DFT results

crystal & system & method & length of the new C-Al bond in the product [Å] \\
\hline
α-AlF$_3$(01$\bar{1}$2) carrying one AlF$_3$ adspecies & ligand transfer F* + Zn(CH3)2 → CH3* + ZnF(CH3), which hands CH3 to the added Al atom (originally bonded to 5 F), surface area of 1.92 nm² per cell & r2SCAN+rVV10 & 1.91 \\